Computed values

r²SCAN+U gives NiPdB2O6 (R-3, no. 148) a volume per atom of 9.0 Å³/atom.
r2SCAN meta-GGA predicts that Al4W3Re2O21 (Pc) has a ΔE_f of -2.43 eV/atom.
r2SCAN meta-GGA predicts that PbZn11 (I41/amd, no. 141) has a mass per unit volume of 8.03 g cm⁻³, a cohesive energy (E_coh) of 1.55 eV/atom and a DOS at the Fermi level of 0.21 per eV per atom.
r2SCAN meta-GGA predicts that MgCdSi2AsP3 (P1) has a volume per atom of 21.6 Å³/atom.
r2SCAN meta-GGA gives Al5Au3Lu2 (Cmc21, no. 36) a volume per atom of 18.4 Å³/atom.
G0W0 with spin-orbit coupling predicts that Ba2SrAu2Al2O5 (I212121) has a calculated electronic band gap of 3.06 eV.
r2SCAN meta-GGA gives MgSc2B4N (R-3m, no. 166) (spin-orbit: if heavy) a r2SCAN resistivity of a square wire of width 8 nm at room temperature, including any spin-orbit correction of 33.1 uOhm cm.
r2SCAN meta-GGA gives Mn3LiGe2Te6 (R-3m, no. 166) a mass per unit volume of 5.96 g cm⁻³, a decomposition energy (negative if stable) of 60 meV atom⁻¹, a cohesive energy (E_coh) of 3.14 eV/atom and a DOS at the Fermi level of 0.23 per eV per atom.
HSE06+D3 predicts that Si2CS2 (I-4m2) has a ΔE_f of -0.49 eV/atom.
AMSET without the carriers' screening of phonons (r²SCAN's bands fitted to HSE06's, with spin-orbit coupling) predicts that NbTlSe3 (P21/c, no. 14) (temperature: 600, bands: hse06, carriers: electrons, doping: 19) has an n-type Seebeck coefficient S (10¹⁹ cm⁻³, 600 K, AMSET) of -442 uV/K, a peak n-type thermoelectric power factor S²σ at 600 K from AMSET of 6.6 μW/(cm K²), an AMSET-calculated best-axis power factor (PF) at 600 K, maximized over electron concentration of 17.9 μW/(cm K²), an AMSET n-type PF_best/PF_worst at 600 K and the optimal doping for the best axis of 46.3 and a peak n-type ZT at 600 K with an assumed lattice thermal conductivity of 0.32.
r2SCAN meta-GGA predicts that the (100) pyrite-type ruthenium diselenide surface has an ionisation energy of 5.16 eV.
isotropic Eliashberg theory in PBEsol gives TiMoC2 (I41/amd) a superconducting T_c within the isotropic approximation to Eliashberg theory of 19.6 K.
r2SCAN meta-GGA predicts that ZrBe4C3 (R-3m) has a bulk modulus of 212 GPa.
r2SCAN meta-GGA gives CuLi2Sb (F-43m, no. 216) (temperature: 300) a r2SCAN-BTE phonon thermal conductivity at room temperature, maximised over all directions of 3.90 W/m·K, a mean κ_lat at room temperature with no phonon–isotope scattering (r2SCAN phonon BTE) of 3.94 W/m·K, a r2SCAN four-phonon scattering fraction for heat-carrying modes at room temperature of 27 %, a MFP below which phonons contribute 50% of κ_lat at room temperature (r²SCAN, BTE) of 11.4 nm, a r2SCAN phonon thermal conductivity in the a direction at room temperature from Boltzmann transport theory of 3.90 W/m·K and a component of the lattice thermal conductivity tensor along b at room temperature (DFT-r2SCAN, BTE) of 3.90 W/m·K.
r2SCAN meta-GGA predicts that the (231) InCd surface (I41/a, no. 88) has an electron work function of 3.95 eV.
derived from AMSET without the carriers' screening of phonons (r²SCAN's bands fitted to HSE06's, with spin-orbit coupling), and from the phonons' Boltzmann equation (r²SCAN) predicts that sulvanite-type copper vanadium telluride (temperature: 300) has a figure of merit zT at 900 K and optimal electron doping, with κ_l scaled from its 300 K value of 1.47.
r2SCAN meta-GGA predicts that bismuth indate (R3c, no. 161) has a bulk modulus of 88 GPa.
r²SCAN with the gap of G0W0 from r²SCAN, with independent particles predicts that SnTi2CaO6 (R3, no. 146) (gap: G0W0, wavelength: 633, pitch: 285, height: 316) has a n_film(633 nm) of 2.44 and an extinction coefficient κ of the film at a wavelength of 633 nm of 0.00.
r²SCANh predicts that Cu14BaO8 (P3121, no. 152) has a calculated band gap with SOC of 1.82 eV, a mass per unit volume of 5.97 g cm⁻³ and a decomposition energy (negative if stable) of 50 meV atom⁻¹.
r2SCAN meta-GGA gives lutetium(III) iodide (R-3c, no. 167) a mass per unit volume of 5.71 g cm⁻³, a decomposition energy (negative if stable) of 81 meV atom⁻¹ and a cohesive energy (E_coh) of 3.50 eV/atom. In experiments on LuI3 (R-3), the density is 5.68 g/cm³.
r²SCAN+U predicts that Pd3NiO4 (Pmna, no. 53) has a volume per atom of 12.1 Å³/atom.
HSE06 hybrid DFT gives orthorhombic zinc tin nitride (Pna21, no. 33) a calculated electronic band gap of 1.34 eV.
r²SCAN+U predicts that La5W2O12 (C2/m) has a bulk modulus of 150 GPa.
r2SCAN meta-GGA gives the (100) Lu3O4F surface (C2/c, no. 15) a surface formation energy of 0.79 J/m2.